First-principles data

At the r²SCAN level, Y2Pt3AuGa4 in P-4m2 shows a permittivity at 633 nm (ε1) of -7.7 and a permittivity at 633 nm (ε2) of 12. According to HSE06, CsLiMoBr6 in C2 has a sizes of the largest moments within atomic spheres (Mo) of 1.52 μB.